DFT results

[r2SCAN+rVV10] hydroxylated α-cristobalite SiO2(101) (single silanols, 4.9 OH/nm²), band of the antisymmetric C-H stretch of CH3 bonded to C (4 modes per cell) at the reacting site after the step O-SiMe3* + SiH2(NEt2)2 → O-SiH2(NEt2)* + SiMe3(NEt2) (earlier: SiMe3(NMe2) binds at O-H and loses NMe2 as HNMe2), cell area 1.6 nm² (remark: not checked against measurements; the product may have lower forms): infrared intensity (per cell, field normal to the surface) = 24 km/mol